gaseous Ge(hfac)2, hfac: hexafluoroacetylacetonato; ωB97M-V//PBE0-D3(BJ); ground-state spin multiplicity 1
gaseous SOBr⁻, anion of: bromooxosulfur; ωB97M-V//ωB97X-D3(BJ) (remark: a ground state's spin is unsure); ground-state spin multiplicity 3
gaseous Mo(NtBu)Br, name: bromo(tert-butylimido)molybdenum; ωB97M-V//ωB97X-D3(BJ); ground-state spin multiplicity 4
gaseous CoCl3, name: cobalt trichloride; ωB97M-V//ωB97X-D3(BJ); ground-state spin multiplicity 5
gaseous CFBr2⁻, anion of: dibromofluoromethyl radical; ωB97M-V//ωB97X-D3(BJ); ground-state spin multiplicity 1
gaseous RuCpMe(CO)⁺, cation of: carbonyl(cyclopentadienyl)(methyl)ruthenium; ωB97M-V//ωB97X-D3(BJ); ground-state spin multiplicity 2
gaseous FCN, name: cyanogen fluoride; ωB97M-V//ωB97X-D3(BJ); ground-state spin multiplicity 1
gaseous MoCl5(NH3); ωB97M-V//PBE0-D3(BJ); ground-state spin multiplicity 2
gaseous CuMe2⁺, rearranged, cation of: dimethylcopper; ωB97M-V//ωB97X-D3(BJ); ground-state spin multiplicity 1
gaseous Ga(tfac), tfac: trifluoroacetylacetonato; ωB97M-V//PBE0-D3(BJ); ground-state spin multiplicity 1
gaseous MoCp(allyl)(CO)⁻, anion of: (allyl)(carbonyl)(cyclopentadienyl)molybdenum; ωB97M-V//ωB97X-D3(BJ); ground-state spin multiplicity 2
gaseous AgCl; ωB97M-V//PBE0-D3(BJ); ground-state spin multiplicity 1
gaseous Cu(mmp)2, mmp: 1-methoxy-2-methyl-2-propoxo; ωB97M-V//PBE0-D3(BJ); ground-state spin multiplicity 2
gaseous Zr(NH2), name: amidozirconium; ωB97M-V//ωB97X-D3(BJ) (remark: a ground state's spin is unsure); ground-state spin multiplicity 2
gaseous InMe(NEtMe)⁻, anion of: (ethylmethylamido)(methyl)indium; ωB97M-V//ωB97X-D3(BJ); ground-state spin multiplicity 1
gaseous GaH(NMe2)⁻, anion of: (dimethylamido)hydridogallium; ωB97M-V//ωB97X-D3(BJ); ground-state spin multiplicity 1
gaseous OSiMe3⁺, rearranged, cation of: trimethylsiloxyl radical; ωB97M-V//ωB97X-D3(BJ); ground-state spin multiplicity 1
gaseous Si(SiH3)F, name: fluoro(silyl)silicon; ωB97M-V//ωB97X-D3(BJ); ground-state spin multiplicity 1
gaseous Os(CO)4; ωB97M-V//PBE0-D3(BJ); ground-state spin multiplicity 1
gaseous AlCl(NH2)⁺, cation of: amidochloroaluminium; ωB97M-V//ωB97X-D3(BJ); ground-state spin multiplicity 1
gaseous SiMeBr, name: bromo(methyl)silicon; ωB97M-V//ωB97X-D3(BJ); ground-state spin multiplicity 1
gaseous Rh(SiCl3)Cl2; ωB97M-V//ωB97X-D3(BJ) (remark: a ground state's spin is unsure); ground-state spin multiplicity 1
gaseous In(CF3), name: (trifluoromethyl)indium; ωB97M-V//ωB97X-D3(BJ); ground-state spin multiplicity 1
gaseous FeBr⁺, cation of: iron monobromide; ωB97M-V//ωB97X-D3(BJ); ground-state spin multiplicity 5